DFT results

α-cristobalite SiO2(101) with 4.9 single silanols per nm², band of the Al-O stretch of O bonded to Al and Hf (mixed with the Hf-O stretch of OH bonded to Hf; one mode per cell) at the reacting site after the step Hf-O-H* + AlMe3 → Hf-O-AlMe2* + CH4 (earlier: HfCl4 binds at O-H and loses Cl as HCl, then H2O replaces the grafted group's Cl with OH, releasing HCl (three times)), 1.6 nm² cell
functional: rev-vdW-DF2
remark: not checked against measurements; the product may have lower forms; less sure, as it couples to atoms that were held
IR intensity per cell from the dynamic dipole normal to the surface: 6.2 km/mol